Task: estimate the HSE06 hybrid DFT result for Mg2LiAg (space group Fm-3m) (constrained to the Mg2PtAg lattice).
Answer: calculated electronic band gap 0.00 eV

Q: What does DFT (PBEsol) give for LaCo3B2 (space group P6/mmm)?
A: The calculated electronic band gap is 0.00 eV.

Task: estimate the DD-r2SCANH result for Mg5ZnO6 (space group P-6m2) (biaxially strained by +2% in the (11-20) plane, cell otherwise fixed).
Answer: calculated electronic band gap 5.77 eV

Task: estimate the HSE12s result for Ta2V4CN2 (space group C2) (on the lattice of Ta2Nb4CN2).
Answer: calculated electronic band gap 0.00 eV

Task: estimate the HSE06 hybrid DFT result for In7NAs6 (space group R3m).
Answer: calculated electronic band gap 0.00 eV

Task: estimate the DFT-LDA result for Sc4GeO8 (space group C2/m) (on the lattice of Ga4GeO8).
Answer: calculated electronic band gap 3.54 eV

Q: What does r2SCAN meta-GGA give for NiCu2 (space group P-3m1) (uniaxial [11-20] strain of +0.75%)?
A: The calculated electronic band gap is 0.00 eV.

Task: estimate the HSE06 hybrid DFT result for BaCaCdAs2 (space group Cmc21) (constrained to the BaCaCdSb2 lattice).
Answer: calculated electronic band gap 0.81 eV

Task: estimate the DD-r2SCANH+SOC result for Li2Ga2Se3Te (space group C2) (biaxial ε∥ = -1%, (010) plane).
Answer: calculated electronic band gap 3.35 eV

Task: estimate the WC result for HfPdZn4 (space group P4/mmm).
Answer: calculated electronic band gap 0.00 eV

Q: What does HSE06 hybrid DFT give for HfZrV10 (space group C2/m) (biaxial ε∥ = -1.6%, (001) plane)?
A: The calculated electronic band gap is 0.00 eV.

Q: What does HSEsol give for Fe2Co3Ge (space group P-3m1)?
A: The calculated electronic band gap is 0.00 eV.

Q: What does SCAN0 give for AlAsSe3 (space group C2/m)?
A: The calculated electronic band gap is 2.26 eV.

Task: estimate the HSE06 hybrid DFT result for KBrF2 (space group P63/mmc).
Answer: calculated electronic band gap 4.35 eV

Q: What does vdW-DF-cx give for Ag2ScBO4 (space group I-4) (shear strain of +3.6% between the [100] and [001] directions)?
A: The calculated electronic band gap is 0.86 eV.

Q: What does HSE06 hybrid DFT give for Hf2CoN (space group Cmcm) (uniaxial [010] strain of -2.4%)?
A: The calculated electronic band gap is 0.00 eV.